[TASK] O interstitial near the amorphous SiO2/amorphous InGaZnO4 interface, 1.7 Å into the amorphous InGaZnO4 from interface 2, bonded to 1 O at charge +2, bonded to 1 Ga + 1 In + 1 Zn at charge -2 (remark: one site in one model; a metastable level in HSE06; not converged with the cell's size; the same calculation in HSE06 missed its lab check): (0/-1) charge transition level above the VBM of amorphous InGaZnO4 = 1.29 eV
[r2SCAN-D4//ωB97X-D3(BJ)] gas-phase ion-pair formation e⁻ + SiH2Me2 → SiH2Me⁺ + CH3⁻ + e⁻ (remark: not checked against measurements): reaction threshold energy from thermochemistry at 0 K = 11.16 eV